Calculated properties

Crystal; Space group; Functional; Computed VBM–CBM gap [eV]
Ag2BrCl4; C2/m; HSE06 hybrid DFT; 0.46
CaSc2S4; Cmcm; r2SCAN meta-GGA; 1.16
C18H9Cl3FeI2; P-1; r2SCAN+rVV10; 2.00
In2Nb3F9; C2/m; HSE06 hybrid DFT; 2.04